DFT results

formula  symmetry  system  functional  remark  result
wurtzite AlN  P63mc  vanadium (V, which isn't a vacancy) on Al's site, charge 0, spin 1, about C3v symmetry, nucleus: Al with 4 N at 1.88 to 1.90 Å, 3.05 Å from the atom with the most spin, mean of 3 alike  HSE06  -  quadrupole coupling constant CQ(²⁷Al) 1.69 MHz; quadrupolar asymmetry parameter ηQ 0.73; spin-up minus spin-down electron count in the atom's Voronoi cell 0.004 electrons; PAW-sphere s spin population of the atom 0.002 electrons; integrated p spin density inside the atomic PAW sphere 0.002 electrons; d-projected spin magnetization within the atom's PAW sphere 0.001 electrons
α-Al2O3  R-3c  Ir on Al's site, charge +2, spin 1, about C1 symmetry, nucleus: Al with 6 O at 1.79 to 2.12 Å, 2.89 Å from the atom with the most spin  DD-PBE0 on HSE06 geometries  -  quadrupole coupling constant CQ(²⁷Al) -4.14 MHz; spin-up minus spin-down electron count in the atom's Voronoi cell 0.002 electrons
α-quartz GeO2  P3121  Al at the Ge position adjacent to Hf at the Ge position (AlGe–HfGe), charge 0, spin 1/2, about C1 symmetry, nucleus: Al with 4 O at 1.71 to 1.81 Å, part of the defect, 1.81 Å from the atom with the most spin  HSE06  HSE06, which gave the structure, may spread the hole too far  quadrupole coupling constant CQ(²⁷Al) 13.8 MHz; quadrupolar asymmetry parameter ηQ 0.59; spin-up minus spin-down electron count in the atom's Voronoi cell -0.013 electrons; PAW-sphere s spin population of the atom -0.003 electrons; integrated p spin density inside the atomic PAW sphere -0.007 electrons; d-projected spin magnetization within the atom's PAW sphere -0.003 electrons
4H-SiC  -  Al at the Si position adjacent to Mg at the Si position (AlSi–MgSi), 4H polytype, charge -1, spin 1, on the hexagonal site of Si and the quasi-cubic site of Si, about Cs symmetry, nucleus: Al with 4 C at 1.96 to 1.99 Å, part of the defect, 1.96 Å from the atom with the most spin  DD-PBE0 on HSE06 geometries  -  quadrupole coupling constant CQ(²⁷Al) 4.64 MHz; spin-up minus spin-down electron count in the atom's Voronoi cell 0.012 electrons